Calculated properties

crystal; symmetry; case; functional; calculated minimum direct band gap [eV]
beta-PbO2; P42/mnm; (100) surface, 12.5 Å film; MS2; 0.400
Ba2InO3Br; P4/nmm; -; r2SCAN+D3(BJ)+SOC; 2.997
CoCl3; P-31m; freestanding sheet, 1-layer; HSE06; 3.571
Pb2HgO2Cl2; C2/m; (0 1 0) surface, film thickness 5.8 Å; HSE06; 3.484